Calculated properties

## ordered Cs0.5K0.5Br (space group Fm-3m)
DFT (LDA) results
frequency of the lowest Γ-point optical mode (negative values denote imaginary frequencies): 78.29 cm-1
mean high-frequency relative permittivity: 3.266
polarization-averaged long-wavelength refractive index: 1.807
ne − no: 0.000

## TiPtHg (space group P4/nmm), +1.2% shear, axes [100] and [001]
DFT (r2SCAN) results
frequency of the lowest Γ-point optical mode (negative values denote imaginary frequencies): 41.56 cm-1

## Sr2YLaIr (space group P4/mmm)
HISS results
frequency of the lowest Γ-point optical mode (negative values denote imaginary frequencies): 49.76 cm-1

## ordered ZnS0.5Te0.5 (space group P3m1), uniaxial strain ∥ [11-20]: +3%, transverse dimensions constant
DFT (PBEsol) results
frequency of the lowest Γ-point optical mode (negative values denote imaginary frequencies): 35.28 cm-1

## Hf2ZnN (space group R-3m), -2.4% biaxial strain parallel to (0001)
PET-OMat-S (machine-learned potential) results
frequency of the lowest Γ-point optical mode (negative values denote imaginary frequencies): 107.9 cm-1

## InGa3Al2N6 (space group P-4m2)
DFT (r2SCAN) results
frequency of the lowest Γ-point optical mode (negative values denote imaginary frequencies): 96.93 cm-1
mean phonon thermal conductivity κph at a temperature of 300 K: 76.23 W/m·K
κL (⊥ c, 300 K): 94.26 W/m·K
c-axis lattice thermal conductivity at 300 K: 40.19 W/m·K
isotopically pure lattice thermal conductivity κ_pure at 300 K, averaged over x, y and z: 80.81 W/m·K

## ordered Si0.5Ge0.125Sn0.375 (space group Pmm2), pressure: 0.5 GPa
hybrid DFT (HSE06) results
frequency of the lowest Γ-point optical mode (negative values denote imaginary frequencies): 69.27 cm-1

## Mg3Pt2AuGa3 (space group P-62m)
DFT (PBEsol) results
frequency of the lowest Γ-point optical mode (negative values denote imaginary frequencies): 64.77 cm-1